Simulation summary

Compound  Case  Method  Remark  Result
Si-doped rocksalt GaN with Si on 12.5% of cation sites and charge-compensating cation vacancies on 4.17%  cell and ions relaxed to zero stress, single Ga<sub>40</sub>Si<sub>6</sub>N<sub>48</sub> SQS cell  HSE06 on r2SCAN+rVV10 geometries  this method missed its lab check  calculated bandgap (counting any defect levels) 2.20 eV
AbA/BaB/AcA/CaC-stacked 4-layer WSe<sub>2</sub>  stacking sequence read from the bottom up, capital letters denote anions  r2SCAN+rVV10  not checked against measurements  calculated bandgap 1.26 eV
anatase TiO<sub>2</sub>:La,Mo (2 La and 1 Mo at Ti sites, 8-formula-unit cell)  most stable arrangement identified, P1 cell fully relaxed at 0 GPa  r2SCAN+rVV10  not checked against measurements; the anatase cell is probably only metastable; the anatase cell is partly reconstructed  calculated bandgap 2.58 eV
polar orthorhombic (Pca21) Hf0.5Zr0.5O2 with Ca on 3.12% of the cation sites and compensating vacancies on 1.56% of the O sites  (111) film at +1% biaxial strain, one quasi-random Zr16Hf15CaO63 cell, uniform polarization reversal through the tetragonal structure  HSE06 on r2SCAN+rVV10 geometries  -  calculated bandgap (at the transition state) 5.54 eV
La-doped m-ZrO<sub>2</sub> (P21/c), 12.5 cat% La, with 3.12% compensating O vacancies  epitaxial constraint: polar phase (111), biaxial strain +2%, orientation of lowest energy for this phase, 1 SQS, Zr<sub>28</sub>La<sub>4</sub>O<sub>62</sub>  HSE06 on r2SCAN+rVV10 geometries  not checked against measurements  calculated bandgap (counting any defect levels) 5.13 eV
wurtzite AlN with Ca on 33.3% of the cation sites and Ta on 16.7% of the cation sites  stress-free, one quasi-random Al24Ca16Ta8N48 cell  r2SCAN+rVV10  the same calculation in HSE06 missed its lab check  calculated bandgap (counting any defect levels) 1.82 eV
4-layer stack of BN in Ab Ca Ab Bc stacking  stacking sequence read from the bottom up, capital letters denote anions  HSE06 on r2SCAN+rVV10 geometries  not checked against measurements  calculated bandgap 5.60 eV
wurtzite GaN co-doped with Ca (12.5% of cation sites) and Si (12.5% of cation sites)  cell relaxed to zero stress, single Ga<sub>36</sub>Ca<sub>6</sub>Si<sub>6</sub>N<sub>48</sub> SQS, lowest-energy polarization inversion path found with no imposed uniformity, 48 f.u.  HSE06 on r2SCAN+rVV10 geometries  -  calculated bandgap (at the transition state) 2.65 eV
tetragonal (P42/nmc) ZrO2 with S on 6.25% of the anion sites  stress-free, Zr32O60S4 cell  LDA  not checked against measurements; the tetragonal cell is distorted, and is tetragonal only on average  calculated bandgap (counting any defect levels) 2.58 eV
polar orthorhombic (Pca21) HfO2 with Si on 6.25% of the cation sites  (111) film at -2% biaxial strain, one quasi-random Hf30Si2O64 cell  PBEsol  not checked against measurements  calculated bandgap (counting any defect levels) 4.37 eV
Ca-doped rocksalt Al<sub>0.67</sub>Sc<sub>0.33</sub>N with 12.5% cation substitution and charge-compensating vacancies on 4.17% of the nitrogen sites  cell and ions relaxed to zero stress, single Al<sub>26</sub>Sc<sub>16</sub>Ca<sub>6</sub>N<sub>46</sub> SQS cell  r2SCAN+rVV10  the same calculation in HSE06 missed its lab check  calculated bandgap (counting any defect levels) 1.53 eV
Mg/Ti co-substituted GaN in the layered hexagonal phase, kept flat, with cation-site fractions of 12.5% and 12.5%, respectively  cell and ions relaxed to zero stress, single Ga<sub>36</sub>Mg<sub>6</sub>Ti<sub>6</sub>N<sub>48</sub> SQS cell  LDA  the same calculation in HSE06 missed its lab check  calculated bandgap (counting any defect levels) 1.40 eV
an α-In2Se3-type monolayer of In2Se3  at +4% biaxial strain, relaxed from a polar start, fourfold metal below and sixfold above  r²SCAN  not checked against measurements  calculated bandgap 0.96 eV
o-HfO<sub>2</sub> (Pca2₁, polar)  (001)-oriented film under -1% epitaxial (biaxial) strain, coherent switching by the shift-across (SA) path through Pbcm  HSE06 on r2SCAN+rVV10 geometries  -  calculated bandgap (at the transition state) 5.87 eV
wurtzite Zn0.67Mg0.33O with Y on 12.5% of the cation sites and compensating vacancies on 6.25% of the cation sites  stress-free, one quasi-random Zn23Mg16Y6O48 cell  LDA  the same calculation in HSE06 missed its lab check  calculated bandgap (counting any defect levels) 1.87 eV
non-polar orthorhombic (Pbcn) HfO2 with Y on 6.25% of the cation sites, compensating vacancies on 1.56% of the O sites and uncompensated vacancies on 1.56% of the O sites  cell and ions relaxed to zero stress, single Hf<sub>30</sub>Y<sub>2</sub>O<sub>62</sub> SQS cell  HSE06 on r2SCAN+rVV10 geometries  not checked against measurements; an electronic state is unsure  calculated bandgap (counting any defect levels) 2.06 eV
zinc blende AlN with Mg on 2.08% of the cation sites and O on 2.08% of the anion sites  stress-free, one quasi-random Al47MgN47O cell  HSE06 on r2SCAN+rVV10 geometries  this method missed its lab check  calculated bandgap (counting any defect levels) 4.33 eV
layered hexagonal Ga<sub>0.75</sub>Sc<sub>0.25</sub>N alloyed with Gd (12.5% of the cation sublattice), flat layers imposed  cell and ions relaxed to zero stress, single Ga<sub>30</sub>Sc<sub>12</sub>Gd<sub>6</sub>N<sub>48</sub> SQS cell  r2SCAN+rVV10  the same calculation in HSE06 missed its lab check; 4f levels left out  calculated bandgap (counting any defect levels) 1.73 eV
wurtzite AlN co-doped with Mg (25% of cation sites) and Ta (12.5% of cation sites)  (0001) film, biaxial strain ε = +1%, one quasi-random cation arrangement in an Al<sub>30</sub>Mg<sub>12</sub>Ta<sub>6</sub>N<sub>48</sub> cell  r2SCAN+rVV10  the same calculation in HSE06 missed its lab check  calculated bandgap (counting any defect levels) 1.97 eV
Ge-substituted wurtzite AlN (cation-site fraction 18.8%) with compensating cation vacancies (cation-site fraction 6.25%)  cell relaxed to zero stress, single Al<sub>36</sub>Ge<sub>9</sub>N<sub>48</sub> SQS, lowest-energy polarization inversion path found with no imposed uniformity, 48 f.u.  HSE06 on r2SCAN+rVV10 geometries  -  calculated bandgap (at the transition state) 3.80 eV
Zn/Hf co-substituted AlN in the layered hexagonal phase, kept flat, with cation-site fractions of 25% and 25%, respectively  cell and ions relaxed to zero stress, single Al<sub>24</sub>Zn<sub>12</sub>Hf<sub>12</sub>N<sub>48</sub> SQS cell  HSE06 on r2SCAN+rVV10 geometries  this method missed its lab check  calculated bandgap (counting any defect levels) 2.09 eV
barium-doped HfO<sub>2</sub> in the polar Pca2_1 phase, Ba on 6.25% of cation sites with compensating V_O on 3.12% of O sites  cell relaxed to zero stress, single Hf<sub>30</sub>Ba<sub>2</sub>O<sub>62</sub> SQS, lowest-energy polarization inversion path found with no imposed uniformity, 32 f.u.  HSE06 on r2SCAN+rVV10 geometries  -  calculated bandgap (at the transition state) 5.58 eV
Sm-doped m-ZrO<sub>2</sub> (P21/c), 18.8 cat% Sm, with 4.69% compensating O vacancies  cell and ions relaxed to zero stress, single Zr<sub>26</sub>Sm<sub>6</sub>O<sub>61</sub> SQS cell  HSE06  not checked against measurements; 4f levels left out  calculated bandgap (counting any defect levels) 5.27 eV
monolayer H-WSTe (S–W–Te, S side down) stacked on monolayer MoSe<sub>2</sub> in the AbA CbC configuration  sites labeled bottom to top, uppercase for anions and lowercase for cations, strained to the same lattice parameter  HSE06 on r2SCAN+rVV10 geometries  not checked against measurements  calculated bandgap 1.15 eV